| Formula | Space group | System | Functional | Atomic volume [Å^3/atom] |
|---|---|---|---|---|
| SrTiPt2Ga | I-4m2 | -1% biaxial strain in the (001) plane | PET-OMAD-S (machine-learned potential) | 20 |